[r2SCAN+U] Bi2Fe4O9 (space group Pbam), (100) surface, ending in Bi over FeO: surface energy = 0.9 J/m2
[DFT (r2SCAN)] MnZr2Se4 (space group C2/m), (201) surface plane, outermost layer Se, subsurface Zr: surface energy = 0.5 J/m2
[DFT (r2SCAN)] SrAg2Al5 (space group Immm), (103) surface plane, outermost layer Ag, subsurface 2 Al: surface energy = 0.8 J/m2
[r2SCAN+rVV10] neptunium triiodide (space group Cmcm), (041) surface plane, outermost layer I, subsurface I, I, Np and I: surface energy = 0.2 J/m2
[r2SCAN+rVV10] CuBi (space group Pmma), (001) surface plane, outermost layer Bi, subsurface Bi and Cu: surface energy = 0.2 J/m2
[DFT (r2SCAN)] MgBeS2 (space group I-42d), (110) surface plane, outermost layer S, subsurface MgBe: surface energy = 0.6 J/m2
[r2SCAN+rVV10] ordered Mg0.25Hg0.75Se (space group I-42m), (001) surface plane, outermost layer a half layer of Hg, subsurface 2 Se: surface energy = 0.3 J/m2
[DFT (r2SCAN)] BaZn2P2 (space group I4/mmm), (103) surface plane, outermost layer Zn, subsurface P: surface energy = 0.5 J/m2
[DFT (r2SCAN)] Hf2Zn (space group I4/mmm), (103) surface, ending in Hf2Zn over Hf2Zn: surface energy = 1.9 J/m2
[DFT (r2SCAN)] Sr2CaO3 (space group P-3m1), (10-12) surface plane, outermost layer Sr2CaO3, subsurface Sr2CaO3: surface energy = 0.6 J/m2
[DFT (r2SCAN)] lithium zinc silicate (space group P2_1/c), (010) surface plane, outermost layer LiZnO2, subsurface SiO: surface energy = 0.9 J/m2
[DFT (r2SCAN)] cesium triborate (space group P2_12_12_1), (001) surface plane, outermost layer a half layer of O, subsurface B, a half layer of O, O, Cs, B, B, O, O, O, O, B, B, Cs, O, 2 O, B, B, 2 O and O: surface energy = 0.6 J/m2